First-principles data

When La2MgSiN4 (P3121) is calculated with r²SCAN+rVV10, the calculated density is 5.46 g/cm^3 and the cohesive energy is 5.82 eV atom⁻¹.

In the lab, Ta2Si (C16, I4/mcm) shows a density of 13.5 g/cm³ (calculated from lattice constants). When ditantalum silicide (P4/nmm) (without spin polarization) is calculated with r2SCAN, the calculated density is 13.05 g/cm^3, the cohesive energy is 7.11 eV atom⁻¹ and the N(E_F) is 0.578 per eV per atom.

We ran r2SCAN on Cu2GaAlS4 (I-4) and found that its calculated density is 3.96 g/cm^3, its E_hull (compound itself excluded from the hull) is 1 meV/atom and its cohesive energy is 4.09 eV atom⁻¹.

When CuP15 (P21/c) (without spin polarization) is calculated with r2SCAN, the calculated density is 2.34 g/cm^3 and the cohesive energy is 3.47 eV atom⁻¹.

We ran r2SCAN on Hf10RuSb5 (I422) and found that its calculated density is 12.32 g/cm^3, its E_hull (compound itself excluded from the hull) is 23 meV/atom, its cohesive energy is 5.73 eV atom⁻¹ and its N(E_F) is 0.49 per eV per atom.

When Zr5Pt2In4 (Pnnm) is calculated with r2SCAN, the calculated density is 9.40 g/cm^3, the E_hull (compound itself excluded from the hull) is 9 meV/atom, the cohesive energy is 5.21 eV atom⁻¹ and the N(E_F) is 0.51 per eV per atom.

When CuGaSe2 (chalcopyrite, I-42d) is measured, the density is 5.57 g/cm³ (298 K). We ran rev-vdW-DF2 on copper gallium selenide (P2/m) and found that its calculated density is 5.55 g/cm^3 and its E_hull (compound itself excluded from the hull) is 92 meV/atom.

We ran r2SCAN on Li3CuGa4S8 (P-4) and found that its calculated density is 3.30 g/cm^3, its E_hull (compound itself excluded from the hull) is 4 meV/atom and its cohesive energy is 3.78 eV atom⁻¹.

When AgZn14Hf13O42 (P1) is calculated with HSE06, the calculated density is 8.24 g/cm^3.

We ran r²SCAN+rVV10 on Bi4Se3S3 (Pmc21) and found that its calculated density is 7.29 g/cm^3, its E_hull (compound itself excluded from the hull) is 11 meV/atom and its cohesive energy is 3.17 eV atom⁻¹.

When NaNbS6 (Cc) is calculated with r²SCAN+rVV10, the calculated density is 2.99 g/cm^3, the E_hull (compound itself excluded from the hull) is 100 meV/atom and the cohesive energy is 3.98 eV atom⁻¹.

We ran r2SCAN on TaIr (P4/mmm) and found that its calculated density is 19.58 g/cm^3, its E_hull (compound itself excluded from the hull) is 1 meV/atom, its cohesive energy is 8.19 eV atom⁻¹ and its N(E_F) is 0.68 per eV per atom.

When SrLaAlTiO6 (P4mm) is calculated with r2SCAN, the calculated density is 5.77 g/cm^3, the E_hull (compound itself excluded from the hull) is 15 meV/atom and the cohesive energy is 6.63 eV atom⁻¹.

We ran r2SCAN on Sr2TaN3 (C2/c) and found that its calculated density is 6.20 g/cm^3, its E_hull (compound itself excluded from the hull) is -156 meV/atom and its cohesive energy is 5.68 eV atom⁻¹.

In the lab, Cu2ZnSnS4 (I-42m) shows a density of 4.54 g/cm³ (kesterite, powder, measured density, not X-ray, direct density measurement). We ran r²SCAN+rVV10 on stannite-type copper zinc tin sulfide and found that its calculated density is 4.66 g/cm^3, its E_hull (compound itself excluded from the hull) is 6 meV/atom and its cohesive energy is 3.79 eV atom⁻¹.

When Be2SiS2Br4 (Fdd2) is calculated with r2SCAN, the calculated density is 3.32 g/cm^3, the E_hull (compound itself excluded from the hull) is 67 meV/atom and the cohesive energy is 3.60 eV atom⁻¹.

When copper(II) diselenite (C2/c) is calculated with r²SCAN+U+rVV10, the calculated density is 4.64 g/cm^3 and the E_hull (compound itself excluded from the hull) is -9 meV/atom.

When Cs3BS3 (P21/c) is calculated with r2SCAN, the calculated density is 3.38 g/cm^3, the E_hull (compound itself excluded from the hull) is 10 meV/atom and the cohesive energy is 3.68 eV atom⁻¹.

When Ag3Po2 (Immm) is calculated with r2SCAN, the calculated density is 9.70 g/cm^3, the E_hull (compound itself excluded from the hull) is 90 meV/atom, the cohesive energy is 2.51 eV atom⁻¹ and the N(E_F) is 0.33 per eV per atom.

When W6Fe6C (Fd-3m) is calculated with r2SCAN, the calculated density is 14.40 g/cm^3, the E_hull (compound itself excluded from the hull) is 76 meV/atom, the cohesive energy is 6.37 eV atom⁻¹ and the N(E_F) is 0.59 per eV per atom.

When Zr2SiO6 (I41/a) is calculated with r2SCAN, the calculated density is 5.42 g/cm^3, the E_hull (compound itself excluded from the hull) is 83 meV/atom and the cohesive energy is 7.12 eV atom⁻¹.

We ran r2SCAN on TaZnGaAl (Pmmm) and found that its calculated density is 9.38 g/cm^3, its E_hull (compound itself excluded from the hull) is 121 meV/atom, its cohesive energy is 4.12 eV atom⁻¹ and its N(E_F) is 0.37 per eV per atom.

When Sr4Te3 (R-3m) is calculated with r2SCAN, the calculated density is 4.16 g/cm^3, the E_hull (compound itself excluded from the hull) is 58 meV/atom, the cohesive energy is 3.69 eV atom⁻¹ and the N(E_F) is 0.21 per eV per atom.

When LaW6N9 (P-62m) is calculated with r2SCAN, the calculated density is 11.70 g/cm^3, the cohesive energy is 6.72 eV atom⁻¹ and the N(E_F) is 0.136 per eV per atom.

We ran r2SCAN on Ti3Ru2Pd2 (I4/mmm) and found that its calculated density is 8.97 g/cm^3, its E_hull (compound itself excluded from the hull) is 26 meV/atom, its cohesive energy is 5.71 eV atom⁻¹ and its N(E_F) is 0.43 per eV per atom.

When Ca2Ta4C5 (P-3m1) is calculated with r2SCAN, the calculated density is 9.54 g/cm^3, the E_hull (compound itself excluded from the hull) is 81 meV/atom, the cohesive energy is 7.18 eV atom⁻¹ and the N(E_F) is 0.41 per eV per atom.

We ran r2SCAN on In2GaN3 (Pna21) and found that its calculated density is 6.73 g/cm^3, its E_hull (compound itself excluded from the hull) is 21 meV/atom and its cohesive energy is 3.93 eV atom⁻¹.

We ran r²SCAN+rVV10 on Ba3Sn2As4 (P21/c) and found that its calculated density is 5.34 g/cm^3, its E_hull (compound itself excluded from the hull) is -30 meV/atom and its cohesive energy is 3.89 eV atom⁻¹.

We ran r²SCANh on Cu16ZnGa15Se16S15I (P1) and found that its calculated density is 5.08 g/cm^3 and its E_hull (compound itself excluded from the hull) is 19 meV/atom.

As measured, Sc2O3 (Ia-3) has a density of 3.864 g/cm³ (body-centred cubic) and a cohesive energy of 7.07 eV per atom (heats of formation). When cubic Sc2O3 (Ia-3) is calculated with r²SCAN+rVV10, the calculated density is 3.88 g/cm^3, the E_hull (compound itself excluded from the hull) is -886 meV/atom and the cohesive energy is 7.31 eV atom⁻¹.

When Hf3GaB3Bi2 (P321) is calculated with PBEsol, the calculated density is 11.24 g/cm^3, the E_hull (compound itself excluded from the hull) is 111 meV/atom and the N(E_F) is 0.31 per eV per atom.

When CaGaAlO4 (Imma) is calculated with r2SCAN, the calculated density is 4.24 g/cm^3, the E_hull (compound itself excluded from the hull) is 122 meV/atom and the cohesive energy is 5.61 eV atom⁻¹.